Relaxed structures from a DFT study of H on P's site in InAlP2 (P-4m2)

They can include metastable forms and reference structures, such as a clean host or a free molecule. Learned potentials proposed many of the starting structures, and made any amorphous part.

A periodic cell (Al12HIn12P23, charge +1, atomic moments summing to 0.5 μB), relaxed in r2SCAN with forces of up to 0.12 eV/Å left:
48
Lattice="-4.0164 -8.0328 -5.6938 4.0164 -8.0328 5.6938 -8.0328 4.0164 5.6938" pbc="T T T"
H -3.182 -6.099 -3.854
Al -2.006 -10.045 -2.846
Al -6.497 -6.062 -2.587
P -2.046 -12.101 -1.595
P -6.018 -8.067 -1.552
P -6.018 -4.052 -1.555
P -1.979 -8.076 -1.523
P -1.997 -4.057 -1.525
In -0.033 -15.852 -0.016
In 0.018 -8.138 0.035
In -3.991 -8.034 0.004
In -4.002 -4.079 0.023
In -8.042 -4.046 0.041
In 0.007 -3.973 0.031
P -0.005 -10.239 1.538
P -4.027 -10.069 1.517
P -0.018 -6.056 1.516
P 0.009 -1.874 1.535
P -8.024 -6.063 1.569
P -4.035 -6.067 1.581
P -4.024 -2.05 1.55
P -7.963 -2.033 1.557
Al -6.015 -10.079 2.827
Al -2.031 -10.093 2.805
Al -2.003 -6.062 2.836
Al 1.978 -6.073 2.804
Al -2.009 -2.029 2.808
Al 1.996 -10.113 2.853
Al -6.034 -6.068 2.884
Al -9.932 -2.053 2.879
Al -6.002 -2.045 2.877
P -2.016 -8.087 4.106
P 1.969 -8.064 4.112
P -2.014 -4.038 4.108
P -6.022 -12.048 4.161
P -6.014 -8.107 4.157
P -6.025 -4.059 4.16
P -6.028 -0.025 4.157
In -8.063 -8.25 5.635
In -3.995 -8.072 5.695
In -0.027 -8.107 5.671
In -4.006 -4.054 5.682
In -0.019 -4.02 5.66
In -4.036 -0.041 5.728
P -4.045 -6.058 7.24
P -0.119 -6.053 7.191
P -4.015 -2.056 7.246
Al -2.089 -6.048 8.574

A periodic cell (Al12HIn12P23, charge +2), relaxed in HSE06 with forces of up to 0.17 eV/Å left:
48
Lattice="-4.0164 -8.0328 -5.6938 4.0164 -8.0328 5.6938 -8.0328 4.0164 5.6938" pbc="T T T"
Al -6.036 -6.014 -2.948
P -2.095 -12.052 -1.584
P -5.994 -7.992 -1.6
P -6 -4.047 -1.585
P -2.007 -8.06 -1.519
P -2.002 -4.012 -1.52
In -7.993 -8.026 -0.036
In -4.047 -8.011 0.011
In -7.969 -4.07 0.002
In -4.04 -4.046 0.019
P -4.024 -10.027 1.537
P -7.988 -6.051 1.549
P -7.918 -2.02 1.505
P -3.984 -2.02 1.526
H -0.747 -14.017 1.616
P -0.012 -10.082 1.605
P -4.016 -6.034 1.564
P 0.001 -6.027 1.557
P 0.015 -1.971 1.593
Al -6.028 -10.036 2.819
Al -9.982 -6.012 2.819
Al -2.053 -10.05 2.873
Al -6.005 -6.022 2.871
Al -2.012 -6.021 2.853
Al -5.944 -2.013 2.865
Al -2.023 -1.993 2.864
Al -9.525 -2.022 3.164
P -5.964 -12.024 4.148
P -2.01 -8.033 4.132
P 1.932 -8.03 4.108
P -2.012 -4.008 4.126
P -5.989 -8.065 4.17
P -6.018 -4.019 4.162
P -6.011 0.002 4.15
In -8.082 -7.769 5.489
In -8.056 3.721 5.454
In -3.978 -7.997 5.714
In -0.044 -8.032 5.715
In -7.996 -4.033 5.732
In -4.001 -4.005 5.687
In -0.056 -4.006 5.71
In -7.984 0.008 5.726
P -4.003 -6.001 7.244
P -0.039 -6.014 7.227
P -3.999 -1.993 7.214
Al -5.988 -6.049 8.52
Al -2.007 -6.033 8.546
Al -5.997 -2.005 8.494

A periodic cell (Al12HIn12P23, charge +1, net moment 1 μB), relaxed in HSE06 with forces of up to 0.14 eV/Å left:
48
Lattice="-4.0164 -8.0328 -5.6938 4.0164 -8.0328 5.6938 -8.0328 4.0164 5.6938" pbc="T T T"
Al -6.137 -6.007 -2.851
P -2.028 -12.07 -1.579
P -6.028 -8.01 -1.559
P -2.003 -8.052 -1.533
P -6.031 -4.018 -1.543
P -2.005 -3.996 -1.522
In -8.022 -8.043 0.002
In -4.038 -8.008 0.003
In -8.019 -4.049 0.008
In -4.039 -4.037 0.021
P 0.005 -10.219 1.523
P -3.988 -10.042 1.501
P 0.002 -6.032 1.499
P -7.923 -1.998 1.506
P -3.975 -2.005 1.529
P 0.024 -1.839 1.53
P -8.008 -6.039 1.552
P -4.009 -6.03 1.561
H -0.844 -14.005 1.778
Al -2.005 -10.067 2.831
Al -5.981 -10.044 2.8
Al -10.009 -6.022 2.824
Al -1.985 -6.025 2.83
Al -1.984 -1.977 2.84
Al -6.013 -6.026 2.861
Al -5.945 -2.007 2.863
Al -9.548 -2.005 3.146
P -5.974 -12.032 4.115
P -5.982 -8.066 4.123
P -1.984 -8.044 4.106
P 1.983 -8.032 4.113
P -1.992 -4.005 4.104
P -6.016 -4.02 4.152
P -6.021 0.006 4.153
In -8.015 -11.877 5.594
In -8.023 -8.24 5.616
In -3.98 -8 5.664
In -0.007 -8.028 5.687
In -7.998 -4.108 5.73
In -3.986 -4.001 5.674
In -0.011 -4.024 5.674
In -7.997 0.081 5.736
P -4.022 -6.012 7.219
P -0.076 -6.019 7.223
P -4.001 -2.013 7.238
Al -6.012 -6.04 8.505
Al -2.044 -6.031 8.538
Al -6.032 -2.017 8.5

A periodic cell (Al12HIn12P23), relaxed in HSE06 with forces of up to 0.11 eV/Å left:
48
Lattice="-4.0164 -8.0328 -5.6938 4.0164 -8.0328 5.6938 -8.0328 4.0164 5.6938" pbc="T T T"
H -4.006 -6.004 -2.881
Al -5.87 -6.007 -2.685
Al -2.14 -6.011 -2.669
P -2 -12.059 -1.664
P -2.021 -8.077 -1.539
P -6.008 -8.048 -1.526
P -6.016 -3.972 -1.496
P -2.022 -3.955 -1.531
In -3.948 -12.077 -0.051
In -4.003 -8.061 0.031
In -8.101 -3.991 -0.013
In -4.009 -3.97 0.05
P 0.026 -10.309 1.428
P -0.026 -6.029 1.435
P -0.025 -1.745 1.434
P -3.959 -10.087 1.521
P -8.059 -6.013 1.509
P -4.017 -6.024 1.537
P -8.21 -1.993 1.564
P -4.062 -1.965 1.58
Al -5.979 -10.056 2.783
Al -1.934 -10.068 2.802
Al -10.088 -6.006 2.774
Al -6.049 -6.037 2.814
Al -1.988 -6.035 2.815
Al -6.124 -2.001 2.837
Al -1.988 -1.98 2.805
P 2.004 -8.046 4.038
P -6.044 -12.049 4.081
P -6.037 -8.059 4.08
P -1.977 -8.054 4.118
P -6.045 -4.029 4.111
P -1.967 -4.011 4.097
P -6.046 0.024 4.11
In -8.067 -11.58 5.608
In -8.051 -8.515 5.607
In -4.034 -8.053 5.637
In -3.997 -4.016 5.629
In 0.055 -8.029 5.663
In -8.026 -4.143 5.694
In -4.046 -0.004 5.675
In -8.028 0.127 5.698
P -3.959 -6.035 7.177
P 0.191 -6.027 7.241
P -4.008 -2.023 7.2
Al -6.007 -6.045 8.446
Al -6.07 -2.022 8.447
Al -1.928 -6.016 8.482

A periodic cell (Al12HIn12P23, charge -1, net moment 1 μB), relaxed in HSE06:
48
Lattice="-4.0164 -8.0328 -5.6938 4.0164 -8.0328 5.6938 -8.0328 4.0164 5.6938" pbc="T T T"
H -3.884 -6.002 -2.991
Al -5.84 -5.952 -2.9
Al -2.131 -6.038 -2.756
P -2.005 -12.071 -1.629
P -6.004 -7.982 -1.594
P -1.973 -8.077 -1.527
P -6.035 -3.993 -1.532
P -1.985 -3.987 -1.528
In -0.083 -12.586 0.043
In -4.008 -8.044 -0.023
In -8.079 -3.988 -0.019
In -4.012 -3.985 0
P 0.017 -10.316 1.477
P -3.986 -10.061 1.504
P -8.045 -6.018 1.512
P -4.028 -6.025 1.525
P -0.018 -6.035 1.456
P -4.036 -1.978 1.548
P 0.007 -1.761 1.465
P -8.137 -2 1.574
Al -1.968 -10.067 2.812
Al -5.991 -10.047 2.803
Al -6.046 -6.061 2.834
Al -10.058 -6.017 2.811
Al -2.002 -6.027 2.807
Al -6.079 -2.007 2.828
Al -1.984 -1.952 2.803
P -6.046 -12.05 4.091
P -6.092 -8.07 4.133
P -2.002 -8.042 4.113
P 2.025 -8.034 4.091
P -6.037 -4.037 4.117
P -1.99 -3.994 4.085
P -6.036 0.018 4.113
In -4.055 -8.063 5.646
In -4.003 -4.013 5.646
In 0.03 -4.046 5.646
In -4.006 0.009 5.646
In -8.023 -11.576 5.69
In 0.029 -8.006 5.663
In -8.012 -4.163 5.718
In -8.015 0.119 5.706
P -4.016 -6.036 7.188
P 0.064 -6.017 7.242
P -4.01 -2.006 7.201
Al -6.025 -6.044 8.504
Al -1.993 -6.016 8.482
Al -6.062 -2.025 8.474

A periodic cell (Al12HIn12P23, charge -2), relaxed in HSE06 with forces of up to 0.11 eV/Å left:
48
Lattice="-4.0164 -8.0328 -5.6938 4.0164 -8.0328 5.6938 -8.0328 4.0164 5.6938" pbc="T T T"
H -3.042 -6.039 -3.765
Al -6.131 -6.256 -3.054
Al -2.094 -9.95 -2.915
P -2.088 -11.967 -1.661
P -6.043 -4.159 -1.708
P -6.124 -8.09 -1.512
P -1.99 -8.016 -1.515
P -1.976 -3.967 -1.549
In -8.089 -4.024 -0.148
In -4.063 -4.007 -0.105
In -0.001 -8.118 0.037
In -4.061 -8.028 -0.038
In -0.008 -3.829 0.043
In -0.511 -15.16 0.512
P -0.013 -10.245 1.453
P -4.065 -10.06 1.493
P -8.068 -5.96 1.524
P -4.048 -5.99 1.476
P -0.046 -5.984 1.474
P -7.919 -2.019 1.48
P -4.008 -2.005 1.49
P -0.042 -1.694 1.457
Al -2.025 -10.134 2.753
Al 1.937 -9.995 2.844
Al -6.038 -5.974 2.797
Al -2.043 -6.045 2.789
Al 1.915 -6.008 2.848
Al -5.982 -1.956 2.828
Al -1.988 -2.002 2.801
Al -6.04 -10.07 2.875
Al -9.826 -1.992 2.903
P -2.075 -8.09 4.048
P -5.994 -7.98 4.045
P -6.043 -3.977 4.131
P -2.054 -4.032 4.089
P -6.053 0.064 4.139
P 1.963 -7.984 4.154
P -6.252 -11.963 4.285
In -8.044 -8.407 5.522
In -0.084 -8.014 5.628
In -0.029 -4.031 5.635
In -4.048 -8.006 5.666
In -4.036 -3.985 5.692
In -4.078 0.011 5.747
P -4.088 -5.998 7.235
P -0.203 -6.017 7.207
P -4.067 -2 7.28
Al -2.12 -5.885 8.608

A periodic cell (Al12HIn12P23, charge -4), relaxed in HSE06:
48
Lattice="-4.0164 -8.0328 -5.6938 4.0164 -8.0328 5.6938 -8.0328 4.0164 5.6938" pbc="T T T"
In -3.993 -7.615 -5.133
Al -5.675 -6.022 -3.23
Al -2.355 -6.034 -3.238
Al -2.005 -10.122 -2.837
H -4.01 -6.002 -2.646
P -6.022 -8.014 -1.675
P -1.979 -8.02 -1.679
P -6.057 -4.041 -1.667
P -1.99 -4.038 -1.674
P -1.867 -12.088 -1.501
In -4.019 -4.007 -0.154
In -3.998 -8.06 -0.136
In -8.068 -3.977 -0.104
In -3.94 -12.091 -0.044
In 0.017 -12.458 0.541
P -4.017 -6.028 1.445
P -4.023 -10.035 1.492
P -8.034 -6.015 1.481
P 0.019 -6.03 1.494
P 0.03 -2.058 1.533
P -8.043 -2.014 1.521
P -3.978 -2.024 1.472
P 0.004 -9.998 1.552
Al -1.998 -10.022 2.818
Al -6.022 -6.084 2.797
Al -2.009 -6.035 2.779
Al -6.011 -2.006 2.753
Al -1.965 -2.036 2.805
Al -6.025 -10.044 2.855
Al 1.975 -9.959 2.886
Al 2.007 -6.029 2.88
P -2.028 -8.011 4.128
P -6.017 -4.027 4.078
P -1.998 -4.04 4.116
P -6.023 0.004 4.083
P -6.163 -12.032 4.17
P -6.137 -8.038 4.15
P 2.138 -7.992 4.213
In -4.086 -8.052 5.648
In 0.051 -7.98 5.646
In -8.064 -4.049 5.633
In -8.066 0.014 5.627
In -3.974 0.003 5.613
In -4.018 -4.026 5.666
P -4.064 -6.024 7.218
P -4.025 -2 7.202
P -0.006 -6.018 7.253
Al -2.032 -5.96 8.509

A periodic cell (Al12HIn12P23, charge -3, net moment 1 μB), relaxed in HSE06:
48
Lattice="-4.0164 -8.0328 -5.6938 4.0164 -8.0328 5.6938 -8.0328 4.0164 5.6938" pbc="T T T"
In -3.81 -7.58 -5.278
Al -2.275 -6.12 -3.111
Al -5.746 -5.91 -3.121
H -4.006 -6.008 -2.75
P -6.013 -7.969 -1.684
P -1.994 -4.065 -1.663
P -1.947 -12.079 -1.561
P -1.978 -8.059 -1.624
P -6.044 -3.991 -1.612
In -4.015 -8.048 -0.109
In -8.059 -3.989 -0.076
In -4.001 -4.011 -0.107
In -0.18 -12.495 0.427
P -4.014 -10.029 1.498
P -8.037 -6.025 1.489
P -4.034 -6.034 1.479
P 0.008 -6.035 1.494
P -8.057 -2.019 1.532
P -3.992 -2.01 1.482
P 0.016 -1.975 1.489
P 0.025 -10.076 1.555
Al -6.019 -10.038 2.841
Al -1.988 -10.003 2.823
Al -10.054 -6.087 2.826
Al -6.045 -6.102 2.832
Al -2.015 -6.025 2.789
Al -6.023 -2.019 2.77
Al -1.974 -1.99 2.79
Al 2.009 -9.985 2.891
Al 2.005 -6.046 2.854
P -6.092 -12.052 4.115
P -2.022 -8 4.138
P -6.023 -4.04 4.09
P -2.01 -4.007 4.095
P -6.023 -0.006 4.086
P -6.174 -8.072 4.192
P 2.165 -7.993 4.219
In 0.067 -7.984 5.642
In 0.033 -4.04 5.642
In -8.058 0.026 5.632
In -3.976 0.006 5.607
In -4.095 -8.058 5.65
In -8.042 -4.08 5.664
In -4.016 -4.024 5.66
P -4.044 -6.03 7.21
P 0.017 -6.01 7.236
P -4.018 -1.999 7.192
Al -2.012 -5.997 8.49

A periodic cell (Al12HIn12P23, charge -2), relaxed in HSE06 with forces of up to 0.10 eV/Å left:
48
Lattice="-4.0164 -8.0328 -5.6938 4.0164 -8.0328 5.6938 -8.0328 4.0164 5.6938" pbc="T T T"
Al -5.788 -6.01 -2.98
Al -2.212 -6.019 -2.935
H -3.988 -6.018 -2.846
P -1.912 -12.076 -1.56
P -6.018 -8.023 -1.617
P -1.987 -8.047 -1.609
P -6.037 -4.014 -1.598
P -1.993 -4.001 -1.602
In -4.002 -8.057 -0.066
In -8.085 -3.993 -0.073
In -4.014 -3.996 -0.066
In -0.009 -15.623 0.255
In -0.003 -12.497 0.263
P -4 -10.057 1.499
P 0.016 -10.129 1.504
P -8.043 -6.015 1.494
P -4.023 -6.028 1.487
P 0.001 -6.026 1.482
P -8.105 -2.011 1.533
P -4.017 -1.996 1.51
P 0.011 -1.923 1.499
Al -6.005 -10.047 2.828
Al -1.977 -10.037 2.809
Al -10.05 -6.065 2.826
Al -6.038 -6.066 2.813
Al -2.006 -6.034 2.796
Al 1.993 -6.028 2.829
Al -6.055 -2.008 2.792
Al -1.98 -2.013 2.805
P -6.122 -12.04 4.132
P -6.114 -8.052 4.132
P -2.013 -8.029 4.126
P 2.093 -8.011 4.142
P -6.034 -4.03 4.095
P -1.993 -4.027 4.111
P -6.034 0.012 4.093
In -4.072 -8.054 5.638
In 0.05 -8.001 5.642
In 0.068 -4.049 5.638
In -4.007 0.001 5.637
In -8.039 -4.082 5.67
In -4.014 -4.017 5.655
In -8.038 0.06 5.668
P -4.022 -6.032 7.197
P 0.061 -6.022 7.237
P -4.014 -2.005 7.205
Al -6.031 -5.983 8.525
Al -1.996 -5.986 8.498

A periodic cell (Al12HIn12P23, charge +2), relaxed in DD-RSH-CAM with forces of up to 0.12 eV/Å left:
48
Lattice="-4.0164 -8.0328 -5.6938 4.0164 -8.0328 5.6938 -8.0328 4.0164 5.6938" pbc="T T T"
Al -6.029 -6.014 -2.954
P -2.094 -12.053 -1.588
P -5.993 -7.99 -1.609
P -5.999 -4.049 -1.594
P -2.011 -8.058 -1.527
P -2.005 -4.014 -1.529
In -7.992 -8.026 -0.037
In -4.048 -8.011 0.011
In -7.968 -4.072 0.001
In -4.04 -4.048 0.018
P -4.025 -10.027 1.543
P -7.916 -2.02 1.507
P -3.983 -2.02 1.532
H -0.744 -14.017 1.608
P -0.012 -10.089 1.611
P -7.987 -6.052 1.555
P -4.016 -6.034 1.572
P 0.002 -6.027 1.563
P 0.015 -1.964 1.6
Al -6.029 -10.036 2.82
Al -9.981 -6.013 2.82
Al -2.053 -10.051 2.873
Al -6.006 -6.023 2.873
Al -2.011 -6.021 2.854
Al -5.944 -2.013 2.865
Al -2.023 -1.992 2.865
Al -9.531 -2.022 3.155
P -5.965 -12.022 4.144
P -2.01 -8.033 4.126
P 1.932 -8.029 4.103
P -2.011 -4.008 4.119
P -6.012 0.002 4.145
P -5.991 -8.067 4.166
P -6.02 -4.018 4.156
In -8.083 -7.794 5.502
In -3.979 -7.996 5.714
In -0.044 -8.032 5.715
In -7.998 -4.037 5.733
In -4.001 -4.004 5.686
In -0.055 -4.006 5.71
In -7.986 0.011 5.727
P -0.036 -6.014 7.235
P -3.999 -1.992 7.219
P -4.001 -6 7.25
Al -5.988 -6.049 8.521
Al -2.006 -6.032 8.549
Al -5.996 -2.004 8.496
In -4.04 -4.288 11.161

A periodic cell (Al12HIn12P23, charge +1, net moment 1 μB), relaxed in DD-RSH-CAM with forces of up to 0.12 eV/Å left:
48
Lattice="-4.0164 -8.0328 -5.6938 4.0164 -8.0328 5.6938 -8.0328 4.0164 5.6938" pbc="T T T"
Al -6.132 -6.006 -2.856
P -2.023 -12.07 -1.582
P -6.027 -8.008 -1.568
P -6.03 -4.019 -1.551
P -2.006 -8.05 -1.541
P -2.008 -3.998 -1.531
In -8.021 -8.044 0.001
In -4.038 -8.007 0.003
In -8.02 -4.05 0.006
In -4.04 -4.038 0.021
P 0.005 -10.225 1.529
P -3.989 -10.042 1.507
P 0.003 -6.032 1.503
P -7.921 -1.998 1.508
P -3.974 -2.005 1.534
P 0.025 -1.833 1.537
P -8.008 -6.04 1.558
P -4.01 -6.031 1.569
H -0.842 -14.006 1.77
Al -2.005 -10.067 2.83
Al -5.981 -10.044 2.803
Al -10.008 -6.023 2.825
Al -1.984 -6.025 2.83
Al -1.983 -1.976 2.84
Al -6.014 -6.027 2.864
Al -5.945 -2.007 2.863
Al -9.556 -2.005 3.135
P -5.979 -12.032 4.112
P -5.988 -8.066 4.121
P -1.983 -8.045 4.1
P 1.988 -8.032 4.11
P -6.017 -4.02 4.148
P -1.991 -4.005 4.098
P -6.022 0.006 4.148
In -8.015 -11.864 5.607
In -8.023 -8.254 5.629
In -3.981 -7.999 5.663
In -0.006 -8.028 5.686
In -8.001 -4.112 5.731
In -3.986 -4 5.673
In -0.009 -4.025 5.673
In -7.999 0.085 5.736
P -4.022 -6.011 7.224
P -0.076 -6.019 7.229
P -4.001 -2.013 7.244
Al -6.012 -6.039 8.506
Al -2.044 -6.031 8.54
Al -6.032 -2.017 8.502

A periodic cell (Al12HIn12P23), relaxed in DD-RSH-CAM:
48
Lattice="-4.0164 -8.0328 -5.6938 4.0164 -8.0328 5.6938 -8.0328 4.0164 5.6938" pbc="T T T"
H -4.004 -6.002 -2.889
Al -5.867 -6.008 -2.678
Al -2.143 -6.012 -2.663
P -2.008 -12.06 -1.668
P -6.009 -8.051 -1.53
P -2.025 -8.08 -1.543
P -6.018 -3.971 -1.503
P -2.025 -3.954 -1.534
In -3.953 -12.076 -0.047
In -4.006 -8.059 0.032
In -8.099 -3.993 -0.013
In -4.014 -3.975 0.051
P 0.029 -10.298 1.442
P -0.029 -6.028 1.442
P -3.958 -10.083 1.527
P -8.055 -6.013 1.514
P -4.02 -6.027 1.548
P -0.028 -1.758 1.451
P -8.218 -1.994 1.567
P -4.068 -1.969 1.584
Al -5.98 -10.055 2.778
Al -1.937 -10.066 2.805
Al -10.082 -6.007 2.775
Al -6.05 -6.038 2.818
Al -1.991 -6.035 2.816
Al -6.13 -2.003 2.833
Al -1.997 -1.98 2.808
P 1.995 -8.043 4.033
P -6.038 -12.045 4.073
P -6.029 -8.062 4.075
P -1.973 -8.052 4.11
P -6.039 -4.027 4.102
P -1.964 -4.011 4.089
P -6.041 0.021 4.098
In -8.066 -11.599 5.608
In -8.049 -8.498 5.605
In -4.028 -8.055 5.636
In -3.993 -4.014 5.626
In 0.05 -8.027 5.669
In -8.022 -4.139 5.685
In -4.046 -0.002 5.673
In -8.023 0.125 5.691
P -3.953 -6.034 7.178
P -4.008 -2.021 7.199
P 0.194 -6.023 7.253
Al -5.997 -6.044 8.449
Al -6.07 -2.021 8.443
Al -1.927 -6.016 8.485

A periodic cell (Al12HIn12P23, charge -1, net moment 1 μB), relaxed in DD-RSH-CAM with forces of up to 0.10 eV/Å left:
48
Lattice="-4.0164 -8.0328 -5.6938 4.0164 -8.0328 5.6938 -8.0328 4.0164 5.6938" pbc="T T T"
H -3.888 -6.002 -2.993
Al -5.833 -5.954 -2.902
Al -2.139 -6.037 -2.762
P -1.999 -12.071 -1.632
P -6.002 -7.982 -1.602
P -1.974 -8.075 -1.536
P -6.033 -3.995 -1.541
P -1.985 -3.987 -1.537
In -4.008 -8.044 -0.023
In -8.079 -3.987 -0.02
In -4.011 -3.985 -0.001
In -0.08 -12.582 0.051
P 0.017 -10.316 1.483
P -3.987 -10.062 1.51
P -8.045 -6.018 1.517
P -4.029 -6.025 1.53
P -0.018 -6.036 1.46
P 0.007 -1.763 1.472
P -8.141 -2.001 1.581
P -4.037 -1.978 1.554
Al -1.968 -10.066 2.813
Al -5.991 -10.047 2.806
Al -6.046 -6.06 2.835
Al -10.057 -6.017 2.812
Al -2.002 -6.027 2.807
Al -6.081 -2.007 2.828
Al -1.984 -1.953 2.802
P -6.052 -12.051 4.089
P -6.096 -8.069 4.129
P -2.002 -8.041 4.108
P 2.029 -8.034 4.087
P -6.037 -4.036 4.111
P -1.989 -3.994 4.08
P -6.036 0.018 4.107
In -4.056 -8.065 5.646
In -4.002 -4.013 5.646
In 0.032 -4.047 5.646
In -4.005 0.009 5.645
In -8.025 -11.579 5.7
In 0.031 -8.005 5.664
In -8.013 -4.164 5.716
In -8.016 0.119 5.705
P -4.015 -6.036 7.193
P -4.01 -2.006 7.208
P 0.069 -6.017 7.25
Al -6.024 -6.043 8.504
Al -1.992 -6.015 8.481
Al -6.063 -2.025 8.476

A periodic cell (Al12HIn12P23, charge -2), relaxed in DD-RSH-CAM with forces of up to 0.12 eV/Å left:
48
Lattice="-4.0164 -8.0328 -5.6938 4.0164 -8.0328 5.6938 -8.0328 4.0164 5.6938" pbc="T T T"
H -3.048 -6.039 -3.773
Al -6.13 -6.252 -3.055
Al -2.094 -9.949 -2.914
P -2.084 -11.966 -1.665
P -6.044 -4.159 -1.714
P -1.977 -3.969 -1.557
P -6.126 -8.088 -1.519
P -1.99 -8.013 -1.522
In -8.091 -4.024 -0.151
In -4.064 -4.005 -0.105
In 0 -8.119 0.037
In -4.062 -8.028 -0.038
In -0.009 -3.828 0.041
In -0.494 -15.169 0.51
P -0.015 -10.247 1.459
P -4.067 -10.06 1.5
P -8.069 -5.957 1.53
P -4.049 -5.99 1.481
P -0.044 -5.984 1.48
P -7.921 -2.021 1.486
P -4.006 -2.005 1.496
P -0.041 -1.692 1.46
Al -2.027 -10.135 2.753
Al 1.936 -9.995 2.845
Al -6.039 -5.973 2.797
Al -2.043 -6.046 2.789
Al -5.982 -1.955 2.827
Al -1.986 -2.002 2.802
Al -6.041 -10.072 2.88
Al 1.915 -6.01 2.853
Al -9.833 -1.991 2.897
P -2.076 -8.091 4.043
P -5.995 -7.979 4.041
P -6.042 -3.975 4.126
P -2.053 -4.032 4.082
P -6.052 0.065 4.132
P 1.973 -7.987 4.153
P -6.263 -11.966 4.285
In -8.042 -8.402 5.525
In -0.081 -8.014 5.626
In -0.029 -4.032 5.636
In -4.047 -8.006 5.668
In -4.034 -3.984 5.693
In -4.078 0.01 5.748
P -4.09 -5.997 7.242
P -0.205 -6.018 7.213
P -4.067 -2 7.29
Al -2.121 -5.884 8.608

A periodic cell (Al12HIn12P23, charge -4), relaxed in DD-RSH-CAM:
48
Lattice="-4.0164 -8.0328 -5.6938 4.0164 -8.0328 5.6938 -8.0328 4.0164 5.6938" pbc="T T T"
In -3.993 -7.617 -5.138
Al -5.672 -6.021 -3.23
Al -2.358 -6.033 -3.238
Al -2.004 -10.121 -2.836
H -4.01 -6 -2.651
P -6.021 -8.013 -1.683
P -1.979 -8.018 -1.686
P -6.06 -4.043 -1.674
P -1.99 -4.039 -1.681
P -1.861 -12.088 -1.504
In -4.021 -4.007 -0.155
In -3.998 -8.06 -0.137
In -8.07 -3.976 -0.103
In -3.938 -12.092 -0.041
In 0.018 -12.455 0.535
P -4.024 -10.034 1.499
P -8.034 -6.015 1.487
P -4.018 -6.029 1.45
P 0.02 -6.03 1.501
P 0.032 -2.055 1.536
P -8.046 -2.014 1.53
P -3.977 -2.026 1.477
P 0.004 -10.001 1.557
Al -1.999 -10.022 2.819
Al -6.023 -6.084 2.797
Al -2.009 -6.035 2.779
Al -6.01 -2.007 2.752
Al -1.963 -2.036 2.805
Al -6.027 -10.044 2.856
Al 1.975 -9.959 2.887
Al 2.008 -6.03 2.881
P -6.143 -8.038 4.148
P -2.028 -8.01 4.124
P -6.016 -4.027 4.072
P -1.996 -4.04 4.111
P -6.022 0.004 4.077
P -6.17 -12.032 4.167
P 2.142 -7.992 4.211
In -4.088 -8.053 5.649
In 0.051 -7.979 5.649
In -8.064 -4.049 5.633
In -8.066 0.013 5.626
In -3.973 0.003 5.612
In -4.016 -4.026 5.666
P -4.065 -6.024 7.224
P -4.026 -1.999 7.207
P -0.004 -6.018 7.264
Al -2.033 -5.959 8.508

A periodic cell (Al12HIn12P23, charge -3, net moment 1 μB), relaxed in DD-RSH-CAM:
48
Lattice="-4.0164 -8.0328 -5.6938 4.0164 -8.0328 5.6938 -8.0328 4.0164 5.6938" pbc="T T T"
In -3.821 -7.578 -5.281
Al -2.275 -6.116 -3.113
Al -5.745 -5.914 -3.122
H -4.006 -6.007 -2.759
P -6.012 -7.968 -1.691
P -1.994 -4.065 -1.668
P -1.941 -12.079 -1.562
P -1.977 -8.056 -1.631
P -6.046 -3.994 -1.618
In -4.015 -8.049 -0.109
In -8.062 -3.988 -0.076
In -4.003 -4.011 -0.108
In -0.169 -12.497 0.423
P -4.015 -10.028 1.505
P -8.037 -6.025 1.495
P -4.034 -6.035 1.484
P 0.008 -6.035 1.5
P -8.057 -2.019 1.54
P -3.99 -2.012 1.487
P 0.018 -1.97 1.494
P 0.024 -10.083 1.559
Al -6.02 -10.038 2.842
Al -1.989 -10.005 2.824
Al -10.052 -6.086 2.828
Al -6.044 -6.101 2.831
Al -2.015 -6.025 2.789
Al -6.021 -2.019 2.77
Al -1.973 -1.99 2.791
Al 2.008 -9.986 2.891
Al 2.005 -6.046 2.856
P -6.101 -12.051 4.114
P -2.022 -8.001 4.132
P -6.022 -4.04 4.084
P -2.007 -4.007 4.089
P -6.022 -0.006 4.081
P -6.177 -8.07 4.187
P 2.165 -7.994 4.215
In 0.066 -7.983 5.644
In 0.035 -4.041 5.645
In -8.057 0.027 5.632
In -3.975 0.007 5.607
In -4.096 -8.06 5.651
In -8.042 -4.082 5.663
In -4.014 -4.024 5.66
P -4.046 -6.03 7.215
P 0.016 -6.01 7.246
P -4.019 -1.998 7.197
Al -2.016 -5.996 8.491

A periodic cell (Al12HIn12P23, charge -2), relaxed in DD-RSH-CAM with forces of up to 0.12 eV/Å left:
48
Lattice="-4.0164 -8.0328 -5.6938 4.0164 -8.0328 5.6938 -8.0328 4.0164 5.6938" pbc="T T T"
Al -5.782 -6.009 -2.982
Al -2.218 -6.019 -2.938
H -3.989 -6.018 -2.849
P -1.904 -12.076 -1.563
P -6.018 -8.021 -1.626
P -1.988 -8.046 -1.618
P -6.038 -4.014 -1.605
P -1.993 -4.001 -1.611
In -4.002 -8.057 -0.068
In -8.087 -3.993 -0.074
In -4.014 -3.996 -0.067
In -0.009 -15.624 0.261
In -0.002 -12.495 0.269
P -4 -10.057 1.505
P 0.016 -10.13 1.508
P -8.043 -6.014 1.499
P -4.024 -6.029 1.493
P 0.002 -6.026 1.487
P -8.109 -2.012 1.54
P -4.017 -1.997 1.515
P 0.011 -1.921 1.504
Al -6.005 -10.047 2.83
Al -1.977 -10.036 2.809
Al -10.05 -6.066 2.827
Al -6.039 -6.067 2.814
Al -2.006 -6.034 2.797
Al 1.993 -6.029 2.831
Al -6.056 -2.008 2.792
Al -1.98 -2.013 2.805
P -6.129 -12.041 4.129
P -6.121 -8.051 4.13
P -2.013 -8.028 4.121
P 2.099 -8.011 4.14
P -6.033 -4.029 4.089
P -1.992 -4.027 4.105
P -6.034 0.013 4.086
In -4.075 -8.055 5.638
In 0.052 -8 5.643
In 0.071 -4.05 5.638
In -4.006 0.001 5.636
In -8.04 -4.082 5.669
In -4.014 -4.017 5.655
In -8.038 0.06 5.666
P -4.023 -6.032 7.203
P 0.064 -6.022 7.245
P -4.015 -2.005 7.212
Al -6.031 -5.981 8.526
Al -1.996 -5.985 8.497
